- C2/m MgV₂O₆(001)/I4₁/amd ScVO₄(101) stack: r2SCAN+rVV10 with HSE06 band edges valence band offset ΔEv (positive if lower in the substrate) -0.03 eV, conduction band offset ΔEc (positive if lower in the substrate) -0.19 eV
- NiSb2 on 4H-SiC(000-1): r²SCAN γ_int 1.70 J/m²